Simulation summary

1. a-InGaZnO4 at a low density of 4.75 g/cm³, O atom (bonded to 2 In and 1 Zn; 1.80 Å from the defect) at interstitial H (charge -1; as a hydroxyl; nearest metals Ga at 2.5 Å, Zn at 2.7 Å, In at 2.8 Å, In at 3.1 Å and In at 3.1 Å): LAK on r2SCAN geometries (remark: such values missed their lab check; a learned potential made the glass; metals trap two of the electrons, and in HSE06 such forms are almost never as stable as charge +1; includes a lasting rearrangement of the glass) quadrupole coupling C_Q of ¹⁷O 3.62 MHz
2. In2O3 in the amorphous phase, O atom (bonded to 3 In; 3.85 Å from the defect) at an O vacancy holding one H (charge +1; as H on metal; the missing O was bonded to 3 In; nearest metals In at 1.9 Å, In at 2.0 Å, In at 2.9 Å, In at 3.6 Å and In at 3.7 Å): r2SCAN (remark: such values missed their lab check; a learned potential made the glass) quadrupole coupling C_Q of ¹⁷O 4.91 MHz, field-gradient asymmetry η 0.66
3. amorphous In-Ga-Zn-O (In:Ga:Zn = 2:1:1), O atom (bonded to 2 In and 2 Zn; 3.11 Å from the defect) at interstitial H (charge -1; as H on metal; nearest metals Ga at 1.6 Å, Zn at 2.4 Å, In at 2.7 Å, In at 3.3 Å and In at 3.3 Å): LAK on r2SCAN geometries (remark: such values missed their lab check; a learned potential made the glass; usually not the lowest form at this charge; the sign means little, as η is near 1) quadrupole coupling C_Q of ¹⁷O 1.67 MHz
4. amorphous In-Ga-Zn-O (In:Ga:Zn = 1:2:1), O atom (bonded to 2 In, 1 Ga and 1 Zn at 1.92 to 2.29 Å), sample 4, generated by quenching, no defect introduced: r2SCAN (remark: such values missed their lab check; a learned potential made the glass) quadrupole coupling C_Q of ¹⁷O 2.70 MHz, field-gradient asymmetry η 0.33